extra oxygen atom in an interstitial position near the (001) Si/SiO₂ boundary (atomistic model 2), 2.4 Å into the Si from interface 1, bonded to 2 Si at charge 0 / r2SCAN (remark: one site in one model; shallow levels aren't counted) / stable charge across the gap of Si: 0.00 e
Ge on Si's site near the interface of HfO2/SiO2 on Si(001), first SiO₂/a-HfO₂ interface (no. 2), 0.2 Å inside the HfO₂, site coordination 4 O / HSE06 (remark: one site in one model; shallow levels aren't counted) / stable charge across the gap of Si: 0.00 e
regular Si-Si bond with added S near the interface of Si₄O₅N₂ on Si(001), d_int = 0.1 Å (in a-Si₄O₅N₂, from interface #2) / r2SCAN (remark: one site in one model; shallow levels aren't counted; the passivant doesn't stay bonded at the defect; includes a wider rearrangement of the stack) / stable charge across the gap of Si: 0.00 e
complex of hydrogen with silicon-site nitrogen close to where HfO₂ meets (001)-oriented Si, interface 1 (HfO₂ on the upper Si(001) face), 2.1 Å into the Si / r2SCAN (remark: one site in one model; shallow levels aren't counted; includes a wider rearrangement of the stack) / stable charge across the gap of Si: 0.00 e